{"formula": "4H-SiC", "case": "N_i defect, charge-state-specific ground-state geometry", "xc": "HSE", "remark": "not checked against measurements", "P_min (q = 0), lowest principal value of the elastic dipole tensor P_ij (P > 0 for expansion) [eV]": 8.6, "middle principal value of the elastic dipole tensor P_ij at q = 0 (positive = expands the crystal) [eV]": 8.6, "largest eigenvalue of the defect force-dipole tensor at charge 0 (positive when the defect expands the lattice) [eV]": 31.6}